Calculated properties

BH3 adsorbed on Mo(110) already carrying 2.9 (CH3)3CN adsorbates per square nanometre, in-plane cell area 1.75 nm²
functional: rev-vdW-DF2
remark: this method missed its lab check on clean surfaces; the clean surface's cell may differ in width
adsorption energy relative to that on the clean surface (positive = destabilized): 0.08 eV

Ru(acac)(CO)2 adsorbed on Ru(0001) precovered with 15.7 Si per nm², 1.59 nm² cell, acac: acetylacetonate
functional: optB88-vdW//rev-vdW-DF2
remark: the same calculation in rev-vdW-DF2 missed its lab check on clean surfaces; the search may have missed a lower arrangement of the layer; it binds differently on the clean surface
adsorption energy relative to that on the clean surface (positive = destabilized): -0.04 eV